DFT results

MoTa5N6 in P-6, P_{N} defect, doped with 16.7% phosphorus by optB88-vdW -> density of states within about 0.4 eV of the Fermi level 0.322 states/eV per atom
(100) Mo4W2Nb surface in Fmmm, film thickness 7.9 Å by HSE06 -> work function 4.06 eV
Zr4ScSe8 in R-3m, C_{i}^× defect, periodic cell with 26 atoms by LDA -> density of states within about 0.4 eV of the Fermi level 0.322 states/eV per atom
V2ScB6 in P6/mmm, Mn_{V} defect, 1 of 12 replaced by r2SCAN+rVV10 (remark: doubtful: the cells may be in different spin or electronic states, so their differences needn't come from the stated change) -> substitution energy 1.24 eV
LaAu4Ga3 in P4/mmm, neutral Au interstitial, 32-atom cell by HSE06 -> density of states within about 0.4 eV of the Fermi level 0.334 states/eV per atom
Th2NSbO, (100) film, about 10 Å thick, with Hf for the outermost Th by HISS -> calculated band gap 0.00 eV
InAl4GaP3Sb3 in Pm by PBEsol -> energy of formation -0.25 eV/atom
SnCo2Mg in P4/mmm, In_{Sn} defect, 1 of 8 replaced by PET-OMat-S (machine-learned potential) -> substitution energy 0.34 eV
Ag2GeS2Se in Cmc21 by PET-OMat-S (machine-learned potential) -> bulk modulus 49 GPa
(001) AuSr2 surface in Pnnm, film thickness 4.5 Å by r2SCAN+SOC -> work function 2.79 eV
Al5InAs3Sb3 in P3m1, Pb_{In} defect, 1 of 4 replaced by r2SCAN -> substitution energy 1.50 eV
(11-20) AlZr4C2Sb surface in P-6m2, film thickness 8.3 Å by SOGGA -> work function 3.35 eV
ordered Ta0.5Nb0.5W in F-43m, Ti_{Nb} defect, 1 of 8 replaced by PBEsol -> substitution energy 0.11 eV
NbTa3VC5 in R3m, Va_{Ta}^× defect (site 2 of 3), pure-element reservoirs, 40-atom supercell by SevenNet-0 (machine-learned potential) -> defect formation energy 4.03 eV
PtLa2Ba in R-3m, H_{i}^× defect, periodic cell with 28 atoms by r2SCAN -> density of states within about 0.4 eV of the Fermi level 1.353 states/eV per atom
PdFe2Cu2Ni2 in P-1 by LDA -> density of states within about 0.4 eV of the Fermi level 0.859 states/eV per atom, spin polarisation near the Fermi level -52.19 %, largest spin moment on one atom 2.644 μB